Computed values

non-crystalline In–Ga–Zn oxide with [In]:[Ga]:[Zn] = 1:3:6, O atom (bonded to 1 In, 1 Ga and 2 Zn; 3.12 Å from the defect) at an O vacancy holding one H (charge +1; as H on metal; the missing O was bonded to 3 In and 1 Zn; nearest metals In at 2.2 Å, In at 2.5 Å, Zn at 2.5 Å, In at 2.5 Å and In at 3.0 Å)
functional: LAK on r2SCAN geometries
remark: such values missed their lab check; a learned potential made the glass
¹⁷O C_Q: 1.88 MHz

alpha-quartz SiO₂ [P3₂21, #154], S_O–V_Si, charge -1, spin 1/2, about C1 symmetry, nucleus: O with 1 Si at 1.58 Å, 2.22 Å from the atom with the most spin
functional: r2SCAN on HSE06 geometries
remark: this charge is never the stable one
¹⁷O NQCC: -5.03 MHz
atomic spin population (Voronoi partitioning): 0.281 electrons

cubic zinc-blende Al₀.₆₇Sc₀.₃₃N with 8.33% of the cations substituted by Ca and 8.33% by Ti, relaxed lattice parameters and positions (zero stress), one Al₂₄Sc₁₆Ti₄Ca₄N₄₈ SQS, no configurational averaging
functional: r2SCAN+rVV10
effective number of nearest neighbors of Al: 4.0
average first-shell bond length of Al: 1.919 angstrom
effective number of nearest neighbors of Sc: 3.9
average first-shell bond length of Sc: 2.077 angstrom
effective number of nearest neighbors of Ca: 4.0
average first-shell bond length of Ca: 2.286 angstrom

InGaZnO4 [P2/m], Li on Zn's site next to interstitial F, with its cations ordered, net spin 1 μB at charge -1 and 0 μB at charge -2
functional: HISS
remark: the pair isn't bound at some charges; such values missed their lab check
E(q = -1, Req of q = -2) − E(q = -1, Req of q = -1): 1.36 eV
Huang–Rhys factor in charge state -1, starting from the geometry of charge state -2: 42
effective vibrational energy ħΩ of the charge -1 state along the -1/-2 configuration coordinate: 29 meV
E(q = -2, Req of q = -1) − E(q = -2, Req of q = -2): 1.66 eV
Huang–Rhys factor in charge state -2, starting from the geometry of charge state -1: 47
effective vibrational energy ħΩ of the charge -2 state along the -1/-2 configuration coordinate: 33 meV